Computed values

At the PBEsol level, the band of the O-H stretch of hydrogen-bonded OH bonded to Si (the lower in wavenumber of 2 such; one mode per cell) at the reacting site after the step Hf-O-H* + GaMe3 → Hf-O-GaMe2* + CH4 (earlier: HfCl4 binds at O-H and loses Cl as HCl, then H2O replaces the grafted group's Cl with OH, releasing HCl (three times)) on α-cristobalite SiO2(101) with 4.9 single silanols per nm² (1.6 nm² cell) (remark: the product may have lower forms) shows a mean internuclear distance r of the bonds taking part in the stretch of 1.019 Å.